First-principles data

[HSE06] Mg2Sn2HgTe5 [P1], at the lattice parameters of Cd2Sn2HgTe5: theoretical band gap = 0.00 eV
[PBEsol] PtAgCuAl [Pmmm], ε_biax = -1.6% in the (001) plane: theoretical band gap = 0.00 eV
[rev-vdW-DF2] CsLuCl2Br2 [R3m]: theoretical band gap = 4.15 eV
[PBEsol] Sn5Ge10Pb [P3m1]: theoretical band gap = 0.00 eV
[HSE06] Ni2PtAl3 [P3m1], +1% (10-10) biaxial strain, out-of-plane dimension fixed: theoretical band gap = 0.00 eV
[HSE06] Hf2IrPdSi2 [P21/c]: theoretical band gap = 0.00 eV
[HSE06] Rb2K2ZnBi2 [R-3m], on the lattice of Cs2K2ZnBi2: theoretical band gap = 0.78 eV
[r2SCAN+rVV10] Nb2MoReSe8 [P3m1], at the lattice parameters of Nb2MoReS8: theoretical band gap = 0.00 eV
[B3LYP] Pb2SiTeSe3 [P21/m]: theoretical band gap = 1.98 eV
[PBEsol+SOC] BiTl2FeO6 [R3] (remark: not the ground state): theoretical band gap = 0.00 eV
[mBEEF] RuTi2O6 [P312]: theoretical band gap = 0.00 eV
[r2SCAN] Li2NaTaSe2S2 [Fmm2]: theoretical band gap = 2.65 eV
[MVS] TiRuAl2 [F-43m]: theoretical band gap = 0.93 eV
[r2SCAN] CdAl4SbAs3Se [Pm], +2.25% biaxial strain in the (100) plane, other dimensions held: theoretical band gap = 1.12 eV
[PBEsol] LaRuN2 [P3121]: theoretical band gap = 0.00 eV
[HSE06] MgZr2Pt9 [P4/mmm], +2% (110) biaxial strain, out-of-plane dimension fixed: theoretical band gap = 0.00 eV